Simulation summary

| formula | symmetry | functional | result |
|---|---|---|---|
| V₄CoAuC₂ | #187 | r²SCAN with spin–orbit coupling | magnetocrystalline anisotropy K 0.087 MJ/m³; MCA energy 0.051 meV per magnetic atom |
| Fe₃Co₄Zn | #123 | r²SCAN with spin–orbit coupling | magnetocrystalline anisotropy K -0.40 MJ/m³; MCA energy -0.032 meV per magnetic atom |
| CrGeOS | #38 | r²SCAN with spin–orbit coupling | magnetocrystalline anisotropy K 0.013 MJ/m³; MCA energy 0.0052 meV per magnetic atom |
| TiCo6Ga5 | Cmmm | r²SCAN with spin–orbit coupling | magnetocrystalline anisotropy K 0.039 MJ/m³; MCA energy 0.0059 meV per magnetic atom |
| BaFe₂C₂ | #139 | r²SCAN with spin–orbit coupling | magnetocrystalline anisotropy K 1.51 MJ/m³; MCA energy 0.33 meV per magnetic atom |
| CuCrVS₄ | #74 | r²SCAN with spin–orbit coupling | magnetocrystalline anisotropy K 0.016 MJ/m³; MCA energy 0.0061 meV per magnetic atom; μ₀H_K 0.10 T; κ (magnetic hardness) 0.36; BH_max limit 24 kJ/m³ |
| Ba2CoPtN | P4/mmm | r²SCAN with spin–orbit coupling | magnetocrystalline anisotropy K -0.48 MJ/m³; MCA energy -0.34 meV per magnetic atom |
| Y₂FeCo₃ | #194 | r²SCAN with spin–orbit coupling | magnetocrystalline anisotropy K -0.10 MJ/m³; MCA energy -0.016 meV per magnetic atom |
| Na₅CoO₂Te | #123 | r²SCAN with spin–orbit coupling | magnetocrystalline anisotropy K -0.71 MJ/m³; MCA energy -0.82 meV per magnetic atom |
| MnTa₂Se₆ | #12 | r²SCAN with spin–orbit coupling | magnetocrystalline anisotropy K 0.11 MJ/m³; MCA energy 0.13 meV per magnetic atom |
| LiVF₃ | #161 | r²SCAN with spin–orbit coupling | magnetocrystalline anisotropy K 0.020 MJ/m³; MCA energy 0.0070 meV per magnetic atom |
| HfTi₄Bi | #12 | r²SCAN with spin–orbit coupling | magnetocrystalline anisotropy K 0.47 MJ/m³; MCA energy 0.085 meV per magnetic atom |
| Y₃CoRu₂ | #123 | r²SCAN with spin–orbit coupling | magnetocrystalline anisotropy K -0.044 MJ/m³; MCA energy -0.032 meV per magnetic atom |
| CaMnCoC₂ | #119 | r²SCAN with spin–orbit coupling | magnetocrystalline anisotropy K 0.89 MJ/m³; MCA energy 0.33 meV per magnetic atom |
| Ti2MnFe | P4/mmm | r²SCAN with spin–orbit coupling | magnetocrystalline anisotropy K 0.053 MJ/m³; MCA energy 0.0086 meV per magnetic atom |
| Mn₃Se₂S₄ | #156 | r²SCAN with spin–orbit coupling | magnetocrystalline anisotropy K -0.073 MJ/m³; MCA energy -0.026 meV per magnetic atom |
| Zr₂FeCo₆ | #12 | r²SCAN with spin–orbit coupling | magnetocrystalline anisotropy K 0.40 MJ/m³; MCA energy 0.043 meV per magnetic atom; μ₀H_K 0.95 T; κ (magnetic hardness) 0.67; BH_max limit 223 kJ/m³ |
| Ca₂CoAuN | #123 | r²SCAN with spin–orbit coupling | magnetocrystalline anisotropy K -0.98 MJ/m³; MCA energy -0.55 meV per magnetic atom |
| V₂Ni₉Pd | #123 | r²SCAN with spin–orbit coupling | magnetocrystalline anisotropy K 0.13 MJ/m³; MCA energy 0.11 meV per magnetic atom |
| MnPtGeO6 | P-31c | r²SCAN with spin–orbit coupling | magnetocrystalline anisotropy K 1.06 MJ/m³; MCA energy 0.58 meV per magnetic atom; μ₀H_K 6.6 T; κ (magnetic hardness) 2.88; BH_max limit 32 kJ/m³ |
| Zr₃NbCo₈ | #160 | r²SCAN with spin–orbit coupling | magnetocrystalline anisotropy K 0.62 MJ/m³; MCA energy 0.080 meV per magnetic atom; μ₀H_K 2.3 T; κ (magnetic hardness) 1.31; BH_max limit 91 kJ/m³ |
| TiNbMnFe | #99 | r²SCAN with spin–orbit coupling | magnetocrystalline anisotropy K 0.031 MJ/m³; MCA energy 0.011 meV per magnetic atom |
| Sc3MnRh4 | R-3m | r²SCAN with spin–orbit coupling | magnetocrystalline anisotropy K -0.039 MJ/m³; MCA energy -0.031 meV per magnetic atom |
| ZnCr₂SnO₆ | #146 | r²SCAN with spin–orbit coupling | magnetocrystalline anisotropy K 0.022 MJ/m³; MCA energy 0.0071 meV per magnetic atom |
| Ti₄MnGa₃ | #25 | r²SCAN with spin–orbit coupling | magnetocrystalline anisotropy K 0.054 MJ/m³; MCA energy 0.043 meV per magnetic atom |
| VMnRuGa | P4mm | r²SCAN with spin–orbit coupling | magnetocrystalline anisotropy K -0.15 MJ/m³; MCA energy -0.025 meV per magnetic atom |
| tetragonal Mn₂NiGa | #119 | r²SCAN with spin–orbit coupling | magnetocrystalline anisotropy K 0.040 MJ/m³; MCA energy 0.0064 meV per magnetic atom |
| TiVSe₂I₂ | #44 | r²SCAN with spin–orbit coupling | magnetocrystalline anisotropy K 0.18 MJ/m³; MCA energy 0.090 meV per magnetic atom; μ₀H_K 2.1 T; κ (magnetic hardness) 2.17; BH_max limit 10 kJ/m³ |
| Fe3Pt | Cmcm | r²SCAN with spin–orbit coupling | magnetocrystalline anisotropy K 1.00 MJ/m³; MCA energy 0.11 meV per magnetic atom; μ₀H_K 1.2 T; κ (magnetic hardness) 0.55; BH_max limit 841 kJ/m³ |
| Ni₂RhGa | #123 | r²SCAN with spin–orbit coupling | magnetocrystalline anisotropy K -0.13 MJ/m³; MCA energy -0.020 meV per magnetic atom |
| Fe₃Pd₁₂Pt | #123 | r²SCAN with spin–orbit coupling | magnetocrystalline anisotropy K 0.24 MJ/m³; MCA energy 0.12 meV per magnetic atom |
| FeCo₃Al₂ | #123 | r²SCAN with spin–orbit coupling | magnetocrystalline anisotropy K -0.13 MJ/m³; MCA energy -0.019 meV per magnetic atom |